formula & symmetry & case & theory & remark & highest-frequency Γ mode without LO–TO splitting [cm⁻¹] & measured \\
\hline
AlFeRh$_2$ & P4/mmm & - & HSE06 & without LO-TO splitting & 312 & - \\
In$_6$CdZn$_2$Y$_3$ & C2/m & under uniaxial strain of +2% in the [010] direction & r²SCAN & without LO-TO splitting & 186 & - \\
GaInLi$_2$Se$_4$ & I$\bar{4}$ & - & r²SCAN & without LO-TO splitting & 351 & - \\
α-GeTe & - & - & PET-OMAD-S (machine-learned potential) & without LO-TO splitting & 107 & highest zone-centre phonon 122 cm⁻¹ (rhombohedral, A1 mode, Raman) \\
Zn$_3$CdS$_2$Te$_2$ & R3m & - & GGA-PBEsol & without LO-TO splitting & 322 & - \\
La4CuGa & P4/mmm & - & GGA-PBEsol & without LO-TO splitting & 138 & - \\
CdHg2Zn3Se6 & Pmm2 & - & r²SCAN & without LO-TO splitting & 223 & - \\
LuAuF6 & R-3 & - & WC & doubtful: it relaxed to a cell whose proportions differ from the given one's by over 8%; without LO-TO splitting & 511 & - \\
Al$_2$SrH$_2$ & P$\bar{3}$m1 & - & GGA-PBEsol & without LO-TO splitting & 1338 & - \\
Au4Al3 & I4/mmm & +1.8% shear strain between [110] and [001] & GGA-PBEsol & without LO-TO splitting & 350 & - \\
Cu$_4$SrSb$_2$ & R$\bar{3}$m & with the lattice vectors of SrCu$_4$As$_2$ & PET-OMat-S (machine-learned potential) & without LO-TO splitting & 236 & - \\
AlSrO$_3$ & Pm$\bar{3}$m & sheared by +3% between the [110] and [001] axes & GGA-PBEsol & without LO-TO splitting & 639 & - \\
Cr$_6$O & P$\bar{3}$1m & - & PET-MAD-S 1.6 (machine-learned potential) & without LO-TO splitting & 605 & - \\
D022 Pd$_3$V & - & +1% biaxial strain parallel to (001) & r²SCAN & without LO-TO splitting & 210 & - \\
LaNi2PC & Cmcm & - & MACE-MPA-0 (machine-learned potential) & without LO-TO splitting & 627 & - \\
Cu$_3$K$_3$P$_2$ & R$\bar{3}$m & - & HSE06 & without LO-TO splitting & 363 & - \\
Sn$_2$CaAs & P4/mmm & - & r²SCAN & without LO-TO splitting & 177 & - \\
SbTe$_5$ & P2/m & +3% biaxial strain parallel to (001) & GGA-PBEsol & without LO-TO splitting & 144 & - \\
ZnMgI$_3$Br & P1 & - & r²SCAN+D3(BJ) & without LO-TO splitting & 309 & - \\
WO$_3$ & P$\bar{4}$2$_1$m & (001) biaxial strain, ε$_∥$ = +1.5%, ε$_⊥$ = 0 & B3LYP & without LO-TO splitting & 1025 & - \\
Fr4Au4Se3S & Imm2 & - & r²SCAN & without LO-TO splitting & 324 & - \\
GaCuNiLa & R3m & - & MACE-MPA-0 (machine-learned potential) & without LO-TO splitting & 203 & - \\
Pt$_8$VNb & Cmmm & with the lattice vectors of NbVAu$_8$ & GGA-PBEsol & without LO-TO splitting & 208 & - \\
CuScS2 & I-42d & - & PET-OMAD-S+D3(BJ) (machine-learned potential) & without LO-TO splitting & 379 & - \\